At the BEEF-vdW level, cubic Sc6Al2O [#225] shows an E_f of -0.90 eV atom⁻¹. According to r²SCAN, cubic ZrTi3Fe4Sb4 [#215] has an E_f of -0.37 eV atom⁻¹.